DFT results

| Crystal | Case | Functional | Remark | Infrared intensity (per cell, field normal to the surface) [km/mol] |
|---|---|---|---|---|
| Q³ α-cristobalite SiO2(101) surface (4.9 SiOH nm⁻²) | band of the Si-O stretch of O bonded to La and Si (the higher in wavenumber of 2 such; one mode per cell) at the reacting site before the step La-O-H* + HfCl4 → La-O-HfCl3* + HCl (earlier: LaCp3 binds at O-H and loses Cp as CpH, then H2O replaces the grafted group's Cp with OH, releasing CpH (twice)), lateral cell size 1.6 nm² | PBEsol | not checked against measurements; other bonds also changed, which the equation doesn't show | 430 |